Simulation summary

Pb4SnSe4Te in R3m
functional: MACE-MPA-0 (machine-learned potential)
remark: doubtful: it includes the strain energy of another functional's geometry
ΔEf: -0.52 eV/atom

Ge2Sc2S5 in P-3m1, trigonal
functional: r²SCAN+rVV10
hole effective mass (harmonic mean over directions): 0.373 m_e

NbRuCo2 in Pmm2, +1% uniaxial strain along [100]
functional: GGA-PBE
N(E) within ~0.4 eV of EF: 1.056 states/eV per atom
energy relative to the unstrained structure: 0.684 meV atom⁻¹
uniaxial stress σ (positive in tension): 1.838 GPa

red HgI2
functional: rVV10
theoretical smallest direct gap: 0.780 eV
experiment: band gap 2.13 eV (tetragonal, 300 K, direct)

Rb6BiAs in P4/mmm, tetragonal, P = 3 GPa
functional: GGA-PBEsol
theoretical smallest direct gap: 0.442 eV

Ta2Hf2CN3 in P-6m2, hexagonal
functional: PET-OMAD-S (machine-learned potential)
remark: without LO-TO splitting
highest optical phonon frequency at Γ: 603 cm⁻¹

InBNP in P-6m2, hexagonal, P = 1 GPa
functional: GW (G₀W₀@PBE)
theoretical VBM–CBM gap: 0.81 eV

zinc blende ZnS in F-43m, cubic, (001)-plane biaxial strain: +2.4%, cell clamped out of plane
functional: revPBE
hole effective mass (harmonic mean over directions): 0.372 m_e
experiment: unstrained ZnS (zincblende, F-43m): hole mass 0.59 m_e (300 K)

Pt5PdGe2Si in Amm2, orthorhombic, P = 3 GPa
functional: GGA-PBEsol
average volume per atom: 14.6 Å3/atom

Ca2SrIrO6 in Fm-3m, cubic
functional: MACE-MPA-0 (machine-learned potential)
remark: without LO-TO splitting
highest optical phonon frequency at Γ: 809 cm⁻¹

CdZnTe2 in P3m1, trigonal
functional: HSE06@PBE
theoretical smallest direct gap: 1.350 eV

ZrWS4 in P2/m, monoclinic
functional: rVV10
theoretical density: 5.477 g/cm^3
average nearest-neighbor distance: 2.487 angstrom
cell parameter a: 5.877 angstrom
cell length b: 3.459 angstrom
c-axis lattice parameter: 6.014 angstrom
lattice angle β of the conventional cell: 90.23 degrees

CuNi2O3 in C2/m, -1.6% uniaxial strain along [001]
functional: GGA-PBEsol
remark: doubtful
N(E) within ~0.4 eV of EF: 0.473 states/eV per atom

TiSn2Te6 in P-3m1
functional: DFT-LDA
N(E) within ~0.2 eV of EF: 0.585 states/eV per atom

Pb2AlNbO6 in P4/mmm, tetragonal
functional: MACE-MPA-0 (machine-learned potential)
softest optical mode frequency at q = 0 (negative if unstable): -99.82 cm⁻¹

LuAlZrO5 in Amm2, orthorhombic, P = 6 GPa
functional: HSE06@PBE
theoretical VBM–CBM gap: 5.75 eV